Simulation summary

Formula	Symmetry	Case	experiment	Theory	Calculated band gap [eV]
intermetallic VAu₃	Pm-3m	parallel spins	-	PBEsol+SOC	0.00
stannite-type CZGeS	-	+2% [001] uniaxial strain	unstrained Cu2ZnGeS4 (stannite, I-42m): band gap = 2.25 eV (300 K, direct)	HSE06	1.79